Computed values

Within r²SCAN, CuPtZr4 (space group P4/mmm) is found to have a volume of 20 Å³ per atom.
Within HSE06, InAg3(10-10) surface (space group P63/mmc) (10.2 Å thick film) is found to have a computed band gap of 0.0 eV.
Within HSE06, Ba2Bi (space group I4/mmm) is found to have a density of states within about 0.4 eV of the Fermi level of 0.441 states/eV per atom.
Ag substituting for Zn in Ca3Pt7Zn2 (space group C2/m) (1 in 6) was studied in r²SCAN, where its substitution energy equals 1.3 eV.
Within r²SCAN, the point defect V_Ca^{×} (14-fold site) in Ag2PdCa3 (space group P4/mmm) (supercell of 24 atoms) (remark: doubtful) is found to have a density of states within about 0.4 eV of the Fermi level of 0.475 states/eV per atom.
Within r²SCAN, the point defect As_Se in ZnCdMg2Se4 (space group I-42m) (on 1 of 16 sublattice sites) is found to have a lattice constant a of 5.898 Å, a lattice constant c of 11.95 Å, a mean distance from the doped site to its 4 nearest neighbours of 2.566 Å and a change in volume per atom of 0.145 %.
SnPb4Se5(100) surface (space group C2/m) (18.6 Å thick film) was studied in HSE12, where its computed band gap equals 0.9 eV.
Within TM, the point defect Te_i^{×} in PtLa8As3Te4 (space group R-3m) (supercell of 32 atoms) is found to have a density of states within about 0.4 eV of the Fermi level of 0.514 states/eV per atom.
MoOBr4 (space group I4) was studied in RS-DDH, where its computed widest gap near the Fermi level equals 1.253 eV and its computed gap between filled and empty levels equals 1.253 eV.
Within optB86b-vdW, a sheet of PtV2S6 is found to have a work function of 5.7 eV.
Within PBEsol, the point defect Hf_i^{×} in HfCuTlSe3 (space group Cmcm) (pure-element reservoirs, 36-atom supercell) is found to have a formation energy of 1.3 eV.
Within PBEsol, the (10-10) surface of ScCo2 (space group P63/mmc) (8.2 Å film) is found to have a surface energy of 2.2 J/m².
The point defect Ge_P^{×} in La6GeP2Te3 (space group P-1) (supercell of 36 atoms) was studied in N12, where its density of states within about 0.4 eV of the Fermi level equals 0.510 states/eV per atom.
The point defect V_Al^{×} (next to 1 As and 3 P) in AlGa2P2As (space group P3m1) (supercell of 36 atoms) was studied in r²SCAN (remark: doubtful: the moment doesn't fit the electron count, so bands are partly filled on this k-mesh), where its computed widest gap near the Fermi level equals 0.983 eV and its computed gap between filled and empty levels equals 0.000 eV.
HgNaRb2F6(100) surface (space group I4/m) (9.2 Å thick film) was studied in HSE06, where its density of states within about 0.2 eV of the Fermi level equals 0.588 states/eV per atom.
Within r²SCAN, the point defect Mn_Ti in L12 Pd3Ti (on 1 of 8 sublattice sites) is found to have a density of states within about 0.4 eV of the Fermi level of 0.279 states/eV per atom, a spin polarisation near the Fermi level of 1.34 %, a net spin moment of the cell of 4.683 μB and a largest spin moment on one atom of 4.384 μB.
W2Ti2C3(001) surface (space group C2/m) (15.4 Å thick film) was studied in SOGGA (remark: doubtful: it includes the strain energy of another functional's geometry), where its surface energy equals 3.1 J/m².
Within r²SCAN, the point defect Sn_Al in AlNiTa4 (space group P4/mcc) (on 1 of 4 sublattice sites) is found to have a lattice constant a of 6.323 Å, a lattice constant c of 4.987 Å, a mean distance from the doped site to its 10 nearest neighbours of 2.778 Å and a change in volume per atom of 1.650 %.
Within PBEsol, Ru5TaTi4(110) surface (space group P4/mmm) (8.7 Å thick film) is found to have a surface energy of 2.7 J/m².
A (11-20)-oriented slab of In2CuNi2 (approximately 8 Å thick, indexed in the ordered unit cell, with Al on the outermost In sites) was studied in HISS, where its computed band gap equals 0.0 eV.
Within vdW-DF-C09, the point defect Sr_K in PtKF6 (space group R-3m) (25% Sr doping) is found to have a density of states within about 0.4 eV of the Fermi level of 0.842 states/eV per atom.
Within HSE06, ordered Cd0.5Zn0.5S(010) surface (space group Cm) (5.9 Å thick film) is found to have a mean distance to the nearest neighbour of 2.348 Å, a distance between the film's outermost nuclei of 4.311 Å and a shortest distance between two atoms of 2.259 Å.
The (11-20) surface of CoAuIn (space group P3m1) (4.4 Å film) was studied in HSEsol, where its work function equals 4.5 eV.
Within r²SCAN, IrFeLaSi2 (space group I-4m2) is found to have a formation energy of -0.8 eV per atom.